Computed values

LAK on r2SCAN geometries run on amorphous Ga-Zn oxide (Ga:Zn = 2:1), Ga atom (neighbours O at 1.80, 1.81, 1.90 and 1.96 Å; nearest metal Zn at 2.89 Å; 4.81 Å from the defect) at an O vacancy (charge +1; the missing O was bonded to 2 Ga and 1 Zn; nearest metals Ga at 1.7 Å, Zn at 2.3 Å, Ga at 3.1 Å, Ga at 3.3 Å and Ga at 3.4 Å) (remark: not checked against measurements; a learned potential made the glass; it may ionize in a larger cell; the isotropic part lacks core polarization; this form is never the stable one in HSE06) finished: isotropic ⁶⁹Ga hyperfine coupling = 57.7 MHz, principal ⁶⁹Ga hyperfine value (smallest in size) = 56.6 MHz, principal ⁶⁹Ga hyperfine value (middle in size) = 56.8 MHz, principal ⁶⁹Ga hyperfine value (largest in size) = 59.9 MHz
RPBE//rev-vdW-DF2 run on reaction Al(CH3CH(CH2)CH3)(acac)* → Al(acac)* + CH3CH(CH2)CH3* on Al-terminated Ni2Al3(10-11), acac: acetylacetonate finished: activation barrier from the adsorbed reactant = 1.20 eV
rev-vdW-DF2 run on gaseous Sc(C17H29)(C8H8), from a hypothetical P21/c polymorph, 4 formula units per primitive cell, isotypic with the Y analogue finished: dipole moment = 1.85 D, mean Sc-C bond length = 2.430 Å
HSE run on 3C-GaP, vacancy–Zn defect pair (V_P–Zn_Ga), charge +1, spin 1/2, about C3v symmetry, nucleus: P with 4 Ga at 2.32 to 2.39 Å, 2.32 Å from the atom with the most spin, mean of 6 alike (remark: this charge is never the stable one) finished: net spin on the atom (in its Voronoi cell) = 0.013 electrons, net p spin on the atom (in its PAW sphere) = 0.003 electrons, net d spin on the atom (in its PAW sphere) = 0.002 electrons
r2SCAN molecular dynamics run on H-covered Si(111) (one H on each first-layer Si) after incorporating 3.5 HCl units per nm² of surface, recoil ejection of Cl from the surface, kick along the outward normal to the Cl atom, which has 1 Cl-Si bond to the surface and is outermost, 1.15 nm² cell at 0 K, one trajectory after a recoil of 4.271 eV, the departing fragment being the kicked atoms with any ligands that hung on them, less any that have broken away finished: rise of the departing fragment (at 293.94 fs) = 3.50 Å
harmonic transition-state theory on r2SCAN+rVV10//rev-vdW-DF2 run on the reaction Ni(CH2CHCH2)(Cp)* → Ni(CH2CHCH)(Cp)* + H* on Ni/Si-terminated NiSi(111) precovered with 1.7 CH2CHCH2 per nm², 1.16 nm² cell (remark: the same calculation in rev-vdW-DF2 missed its lab check on clean surfaces' barriers; may be too fast, as any rise to the separated fragments isn't counted) finished: log10 of the forward rate constant in s⁻¹ (200 °C) = 2.8, log10 of the forward rate constant in s⁻¹ (300 °C) = 4.7, log10 of the forward rate constant in s⁻¹ (400 °C) = 6.0, log10 of the reaction probability per collision from the gas (300 °C, if the layer doesn't block it) = 0.0
transition-state theory on RPBE//r2SCAN+rVV10 run on c(4×4)α reconstruction of clean GaAs(001), reaction PH2C(CH3)3(g) → PHC(CH3)3* + H* (dissociative adsorption; PHC(CH3)3 goes to the Ga atom and H to the As atom) at the two atoms of one dimer (bare Ga and bare As), central member of a block of dimers, supercell area 1.28 nm² (remark: r2SCAN+rVV10 missed its lab check on barriers) finished: log10 of the rate constant of crossing the barrier in s⁻¹ (from the adsorbed state, 400 °C) = 3.9, log10 of the rate constant of crossing the barrier in s⁻¹ (from the adsorbed state, 550 °C) = 5.6, log10 of the rate constant of crossing the barrier in s⁻¹ (from the adsorbed state, 700 °C) = 6.8
HISS run on InGaZnO4 (P2/m), Zn on Ga's site next to a vacancy of Ga, with its cations ordered, net spin 4 μB at charge +2 and 3 μB at charge +1 (remark: the same atoms are lower as another defect; the carrier changes its orbital on the way; such barriers missed their lab check, and real ones can be far lower) finished: Marcus capture barrier (electron capture at charge +2) = 0.86 eV, Marcus capture barrier (hole capture at charge +1) = 0.07 eV